Simulation summary

Calculations on CsTiICl2 in P4/mmm with SevenNet-l3i5 (machine-learned potential) (remark: doubtful: the cell and its end members may not have kept one structure) yield a mixing energy relative to CsTiCl3 and CsTiI3 in the Pm-3m structure of 22.65 meV/atom.